At the PET-OMat-S (machine-learned potential) level, a Sc atom occupying a Cu lattice site in stannite ZnCu₂GeS₄ (substituted fraction x = 1/8) shows a substitutional energy of -1.30 eV.
At the DFT (r2SCAN) level, a Ru atom occupying a vanadium lattice site in L12 Co₃V (substituted fraction x = 1/8) shows a substitutional energy of 1.99 eV.
At the DFT (LDA) level, a N atom occupying a Te lattice site in NaCl-type GaTe (substituted fraction x = 1/16) (remark: doubtful: it includes the strain energy of another functional's geometry) shows a substitutional energy of 1.43 eV.
According to hybrid DFT (HSE06), an Ag atom occupying a Pt lattice site (next to 12 Pt) in PdPt₇ (Fm3̄m) (substituted fraction x = 1/28) has a substitutional energy of 0.28 eV.